DFT results

Calculations on CdTe (cadmium telluride) (I4̄3d, No. 220) with a fit to the RPA's screening (on r2SCAN's bands) yield an inverse screening radius of 1.14 Å⁻¹. Calculations on CuBe₂GaTe₄ (I4̄, No. 82) with a fit to the RPA's screening (on r2SCAN's bands) yield an inverse screening radius of 1.20 Å⁻¹. With a fit to the RPA's screening (on r2SCAN's bands), we obtain for MgPdWO₆ (P312, No. 149) an inverse screening radius of 1.40 Å⁻¹. Calculations on Th3CO4 (R-3m) with a fit to the RPA's screening (on r2SCAN's bands) yield an inverse screening radius of 1.41 Å⁻¹. With a fit to the RPA's screening (on r2SCAN's bands), we obtain for Zn₄WN₄Te (I4̄, No. 82) an inverse screening radius of 1.36 Å⁻¹. Calculations on Sr3SnSe3S (R3m) with a fit to the RPA's screening (on r2SCAN's bands) yield an inverse screening radius of 1.17 Å⁻¹. With a fit to the RPA's screening (on r2SCAN's bands), we obtain for Cu₂BeSiTe₄ (Pc, No. 7) an inverse screening radius of 1.20 Å⁻¹. Calculations on KSn2I4Br (Cmcm) with a fit to the RPA's screening (on r2SCAN's bands) yield an inverse screening radius of 1.02 Å⁻¹. With a fit to the RPA's screening (on r2SCAN's bands), we obtain for LiPtRhO₄ (P2/m, No. 10) an inverse screening radius of 1.38 Å⁻¹. Calculations on ScGaO₃ (P6₃cm, No. 185) with a fit to the RPA's screening (on r2SCAN's bands) yield an inverse screening radius of 1.45 Å⁻¹. Calculations on Cs₂Rb₃Sr₂Ta₂O₈F₃ (P1̄, No. 2) with a fit to the RPA's screening (on r2SCAN's bands) yield an inverse screening radius of 1.26 Å⁻¹. Calculations on ordered K₁.₂Li₀.₈BaMgH₆ (R3m, No. 160) with a fit to the RPA's screening (on r2SCAN's bands) yield an inverse screening radius of 1.19 Å⁻¹. Calculations on Mg₇Be₈InS₁₆ (P1, No. 1) with a fit to the RPA's screening (on r2SCAN's bands) yield an inverse screening radius of 1.24 Å⁻¹. With a fit to the RPA's screening (on r2SCAN's bands), we obtain for ScAlO₃ (scandium aluminate) (R3c, No. 161) an inverse screening radius of 1.49 Å⁻¹. Calculations on CsAlTe₂ (I4̄2d, No. 122) with a fit to the RPA's screening (on r2SCAN's bands) yield an inverse screening radius of 1.11 Å⁻¹. With a fit to the RPA's screening (on r2SCAN's bands), we obtain for K₂Li₂Zn₃S₅ (I4̄, No. 82) an inverse screening radius of 1.22 Å⁻¹.